Calculated properties

## Te-substituted 2H-WSe2 (P63/mmc, 6.25% of the Se sublattice, 2.0×10²¹ dopants/cm³), bulk layered crystal, periodic array of neutral dopants, at the undoped r2SCAN+rVV10 lattice, no spin-orbit coupling
LAK on r2SCAN+rVV10 geometries results
remark: not checked against measurements
dopant scattering potential for electrons (rms matrix element times cell volume, between states 1.10 Å⁻¹ apart and 0.03 eV from the band edge): 11 eV Å³

## diamond (Fd-3m) with As on 1.56% of the C sites (2.8×10²¹ cm⁻³), periodic array of neutral dopants, at the undoped r2SCAN lattice, no spin-orbit coupling
TASK on r2SCAN geometries results
remark: not checked against measurements
dopant scattering potential for electrons (rms matrix element times cell volume, between states 0.88 Å⁻¹ apart and 0.00 eV from the band edge): 38 eV Å³

## As-substituted GaN (P63mc, N-site dopant fraction 2.78%, dopant concentration 1.2×10²¹ cm⁻³), periodic array of neutral dopants, at the undoped r2SCAN lattice, no spin-orbit coupling
r2SCAN results
remark: not checked against measurements
dopant scattering potential for electrons (rms matrix element times cell volume, between states 0.61 Å⁻¹ apart and 1.21 eV from the band edge): 29 eV Å³

## cubic SrTiO3 (Pm-3m) with Y on 12.5% of the Sr sites (2.1×10²¹ cm⁻³), periodic array of neutral dopants, at the undoped r2SCAN lattice, no spin-orbit coupling
r2SCAN results
remark: not checked against measurements; forms that distort the whole host were lower
dopant scattering potential for electrons (rms matrix element times cell volume, between states 0.80 Å⁻¹ apart and 0.09 eV from the band edge): 6 eV Å³

## BAs (F-43m) with Se on 1.56% of the As sites (5.7×10²⁰ cm⁻³), periodic array of neutral dopants, at the undoped r2SCAN lattice, no spin-orbit coupling
TASK on r2SCAN geometries results
remark: not checked against measurements
dopant scattering potential for electrons (rms matrix element times cell volume, between states 0.66 Å⁻¹ apart and 0.01 eV from the band edge): 7 eV Å³

## AlP (F-43m) at 6.25% Se occupancy of the P site (1.5×10²¹ Se atoms per cm³), periodic array of neutral dopants, at the undoped r2SCAN lattice, no spin-orbit coupling
TASK on r2SCAN geometries results
remark: not checked against measurements
dopant scattering potential for electrons (rms matrix element times cell volume, between states 1.15 Å⁻¹ apart and 0.00 eV from the band edge): 81 eV Å³

## Te-doped GaP (F-43m, 7.7×10²⁰ cm⁻³, 3.12% of P sites substituted), periodic array of neutral dopants, at the undoped r2SCAN lattice, no spin-orbit coupling
r2SCAN results
remark: not checked against measurements
dopant scattering potential for electrons (rms matrix element times cell volume, between states 1.15 Å⁻¹ apart and 0.03 eV from the band edge): 98 eV Å³

## CdTe (F-43m) with Br on 6.25% of the Te sites (9.0×10²⁰ cm⁻³), periodic array of neutral dopants, at the undoped r2SCAN+rVV10 lattice, no spin-orbit coupling
LAK on r2SCAN geometries results
remark: not checked against measurements
dopant scattering potential for electrons (rms matrix element times cell volume, between states 0.96 Å⁻¹ apart and 1.06 eV from the band edge): 84 eV Å³

## heavily Pb-doped ZnO (P6₃mc) at a doping level of 5.9×10²⁰ cm⁻³ (1.39% of Zn replaced), periodic array of neutral dopants, at the undoped r2SCAN lattice, no spin-orbit coupling
TASK on r2SCAN geometries results
remark: not checked against measurements
dopant scattering potential for electrons (rms matrix element times cell volume, between states 0.40 Å⁻¹ apart and 0.54 eV from the band edge): 220 eV Å³

## Pb-doped Si3Ge (P-4m2, 6.25% of Ge sites substituted, 7.5×10²⁰ cm⁻³), ordered alloy, periodic array of neutral dopants, at the undoped r2SCAN lattice, no spin-orbit coupling
HSE06 on r2SCAN geometries results
remark: not checked against measurements
dopant scattering potential for electrons (rms matrix element times cell volume, between states 0.57 Å⁻¹ apart and 0.21 eV from the band edge): 16 eV Å³

## Se-substituted 2H-WS2 (P63/mmc, 6.25% of the S sublattice, 2.3×10²¹ dopants/cm³), bulk layered crystal, periodic array of neutral dopants, at the undoped r2SCAN+rVV10 lattice, no spin-orbit coupling
HSE06 on r2SCAN+rVV10 geometries results
remark: not checked against measurements
dopant scattering potential for electrons (rms matrix element times cell volume, between states 1.14 Å⁻¹ apart and 0.01 eV from the band edge): 5 eV Å³

## cubic BN (F-43m) containing 2.7×10²¹ cm⁻³ substitutional S on N sites (3.12% site fraction), periodic array of neutral dopants, at the undoped r2SCAN lattice, no spin-orbit coupling
LAK on r2SCAN geometries results
remark: not checked against measurements
dopant scattering potential for electrons (rms matrix element times cell volume, between states 1.74 Å⁻¹ apart and 0.00 eV from the band edge): 11 eV Å³

## Zn2SnO4 (P4122) with a 6.25% Ta fraction on the Sn sublattice (7.7×10²⁰ cm⁻³), periodic array of neutral dopants, at the undoped r2SCAN lattice, no spin-orbit coupling
LAK on r2SCAN geometries results
remark: not checked against measurements
dopant scattering potential for electrons (rms matrix element times cell volume, between states 0.63 Å⁻¹ apart and 1.11 eV from the band edge): 32 eV Å³

## In_Cd-doped wurtzite CdSe (P63mc, 2.78% of Cd sites, 4.9×10²⁰ cm⁻³), periodic array of neutral dopants, at the undoped r2SCAN+rVV10 lattice, no spin-orbit coupling
LAK on r2SCAN geometries results
remark: not checked against measurements
dopant scattering potential for electrons (rms matrix element times cell volume, between states 0.45 Å⁻¹ apart and 0.98 eV from the band edge): 220 eV Å³

## BP (F-43m) at 6.25% Si occupancy of the B site (2.7×10²¹ Si atoms per cm³), periodic array of neutral dopants, at the undoped r2SCAN lattice, no spin-orbit coupling
TASK on r2SCAN geometries results
remark: not checked against measurements
dopant scattering potential for electrons (rms matrix element times cell volume, between states 1.39 Å⁻¹ apart and 0.10 eV from the band edge): 33 eV Å³

## MgZnO2 (Pmc21) with Ge on 3.12% of the Zn sites (6.6×10²⁰ cm⁻³), ordered alloy, periodic array of neutral dopants, at the undoped r2SCAN lattice, site symmetry m, no spin-orbit coupling
TASK on r2SCAN geometries results
remark: not checked against measurements; another form is close in energy, and other methods may prefer it
dopant scattering potential for electrons (rms matrix element times cell volume, between states 0.56 Å⁻¹ apart and 0.78 eV from the band edge): 210 eV Å³

## cubic BN (F-43m) containing 1.3×10²¹ cm⁻³ substitutional O on N sites (1.56% site fraction), periodic array of neutral dopants, at the undoped r2SCAN lattice, no spin-orbit coupling
LAK on r2SCAN geometries results
remark: not checked against measurements
dopant scattering potential for electrons (rms matrix element times cell volume, between states 1.74 Å⁻¹ apart and 0.00 eV from the band edge): 120 eV Å³

## Sn_Ti-doped TiO2 anatase (I41/amd) at 6.25% Ti-site occupancy (1.8×10^21 cm^-3), periodic array of neutral dopants, at the undoped r2SCAN lattice, no spin-orbit coupling
LAK on r2SCAN geometries results
remark: not checked against measurements
dopant scattering potential for electrons (rms matrix element times cell volume, between states 0.66 Å⁻¹ apart and 0.12 eV from the band edge): 54 eV Å³

## cubic BN (F-43m) containing 1.3×10²¹ cm⁻³ substitutional C on B sites (1.56% site fraction), periodic array of neutral dopants, at the undoped r2SCAN lattice, site symmetry 3m, no spin-orbit coupling
TASK on r2SCAN geometries results
remark: not checked against measurements
dopant scattering potential for electrons (rms matrix element times cell volume, between states 1.74 Å⁻¹ apart and 0.00 eV from the band edge): 73 eV Å³

## Fd-3m diamond containing 1.4×10²¹ cm⁻³ of substitutional Ge (0.781% of all C sites), periodic array of neutral dopants, at the undoped r2SCAN lattice, no spin-orbit coupling
r2SCAN results
remark: not checked against measurements
dopant scattering potential for electrons (rms matrix element times cell volume, between states 0.88 Å⁻¹ apart and 0.00 eV from the band edge): 11 eV Å³

## Sc-doped GaAs (F-43m, 3.4×10²⁰ cm⁻³, 1.56% of Ga sites substituted), periodic array of neutral dopants, at the undoped r2SCAN lattice, no spin-orbit coupling
TASK on r2SCAN geometries results
remark: not checked against measurements
dopant scattering potential for electrons (rms matrix element times cell volume, between states 0.96 Å⁻¹ apart and 0.43 eV from the band edge): 57 eV Å³

## BAs (F-43m) with S on 1.56% of the As sites (5.7×10²⁰ cm⁻³), periodic array of neutral dopants, at the undoped r2SCAN lattice, no spin-orbit coupling
TASK on r2SCAN geometries results
remark: not checked against measurements
dopant scattering potential for electrons (rms matrix element times cell volume, between states 0.66 Å⁻¹ apart and 0.01 eV from the band edge): 34 eV Å³

## InGaZnO4 (R3m) with Ti on 4% of the Zn sites (4.9×10²⁰ cm⁻³), crystal with Ga and Zn in separate layers, periodic array of neutral dopants, at the undoped r2SCAN lattice, no spin-orbit coupling
LAK on r2SCAN geometries results
remark: not checked against measurements
dopant scattering potential for electrons (rms matrix element times cell volume, between states 0.50 Å⁻¹ apart and 0.80 eV from the band edge): 38 eV Å³

## S-doped InSb (F-43m, 4.5×10²⁰ cm⁻³, 3.12% of Sb sites substituted), periodic array of neutral dopants, at the undoped r2SCAN+rVV10 lattice, no spin-orbit coupling
HSE06 on r2SCAN geometries results
remark: not checked against measurements
dopant scattering potential for electrons (rms matrix element times cell volume, between states 0.83 Å⁻¹ apart and 0.74 eV from the band edge): 320 eV Å³

## ZnSe (F-43m) with I on 6.25% of the Se sites (1.4×10²¹ cm⁻³), periodic array of neutral dopants, at the undoped r2SCAN lattice, no spin-orbit coupling
TASK on r2SCAN geometries results
remark: not checked against measurements
dopant scattering potential for electrons (rms matrix element times cell volume, between states 1.11 Å⁻¹ apart and 1.25 eV from the band edge): 33 eV Å³

## Si-doped GaAlAs2 (P-4m2, 3.12% of Ga sites substituted, 3.4×10²⁰ cm⁻³), ordered alloy, periodic array of neutral dopants, at the undoped r2SCAN lattice, no spin-orbit coupling
LAK on r2SCAN geometries results
remark: not checked against measurements
dopant scattering potential for electrons (rms matrix element times cell volume, between states 1.11 Å⁻¹ apart and 0.00 eV from the band edge): 160 eV Å³

## BP (F-43m) at 3.12% Ge occupancy of the B site (1.3×10²¹ Ge atoms per cm³), periodic array of neutral dopants, at the undoped r2SCAN lattice, no spin-orbit coupling
HSE06 on r2SCAN geometries results
remark: not checked against measurements
dopant scattering potential for electrons (rms matrix element times cell volume, between states 0.69 Å⁻¹ apart and 0.04 eV from the band edge): 12 eV Å³

## GaAlAs2 (P-4m2) with Te on 3.12% of the As sites (6.8×10²⁰ cm⁻³), ordered alloy, periodic array of neutral dopants, at the undoped r2SCAN lattice, no spin-orbit coupling
r2SCAN results
remark: not checked against measurements
dopant scattering potential for electrons (rms matrix element times cell volume, between states 1.11 Å⁻¹ apart and 0.00 eV from the band edge): 18 eV Å³

## heavily I-doped ZnO (P6₃mc) at a doping level of 5.9×10²⁰ cm⁻³ (1.39% of O replaced), periodic array of neutral dopants, at the undoped r2SCAN lattice, no spin-orbit coupling
TASK on r2SCAN geometries results
remark: not checked against measurements
dopant scattering potential for electrons (rms matrix element times cell volume, between states 0.40 Å⁻¹ apart and 0.54 eV from the band edge): 98 eV Å³

## Zn2SnO4 (P4122) with Ge on 12.5% of the Sn sites (1.5×10²¹ cm⁻³), periodic array of neutral dopants, at the undoped r2SCAN lattice, no spin-orbit coupling
HSE06 on r2SCAN geometries results
remark: not checked against measurements
dopant scattering potential for electrons (rms matrix element times cell volume, between states 0.81 Å⁻¹ apart and 1.69 eV from the band edge): 17 eV Å³

## Sc-doped InAs (F-43m, 5.6×10²⁰ cm⁻³, 3.12% of In sites substituted), periodic array of neutral dopants, at the undoped r2SCAN+rVV10 lattice, no spin-orbit coupling
TASK on r2SCAN geometries results
remark: not checked against measurements
dopant scattering potential for electrons (rms matrix element times cell volume, between states 0.90 Å⁻¹ apart and 1.27 eV from the band edge): 110 eV Å³

## Pmc21 MgZnO2 doped with 1.3×10^21 cm^-3 Nb on Mg sites (6.25% substitution), ordered alloy, periodic array of neutral dopants, at the undoped r2SCAN lattice, no spin-orbit coupling
r2SCAN results
remark: not checked against measurements
dopant scattering potential for electrons (rms matrix element times cell volume, between states 0.74 Å⁻¹ apart and 1.26 eV from the band edge): 48 eV Å³